DFT results

2H-AlN, phosphorus replacing aluminum (P_Al), charge +1, spin 1/2, about Cs symmetry, nucleus: Al with 4 N at 1.87 to 1.98 Å, 2.86 Å from the atom with the most spin, mean of 2 alike
functional: HSE06
remark: this charge is never the stable one; the isotropic part lacks core polarization
principal ²⁷Al hyperfine coupling of smallest magnitude: -3.45 MHz
intermediate-magnitude principal value of the ²⁷Al hyperfine tensor: -11.7 MHz
largest-magnitude principal component of A(²⁷Al): -11.8 MHz

α-Al2O3 (R-3c), In on Al's site, charge +1, spin 1/2, about C1 symmetry, nucleus: Al with 6 O at 1.85 to 1.97 Å, 3.33 Å from the atom with the most spin
functional: HSE06
remark: the isotropic part lacks core polarization
principal ²⁷Al hyperfine coupling of smallest magnitude: -8.56 MHz
intermediate-magnitude principal value of the ²⁷Al hyperfine tensor: -10.6 MHz
largest-magnitude principal component of A(²⁷Al): -10.9 MHz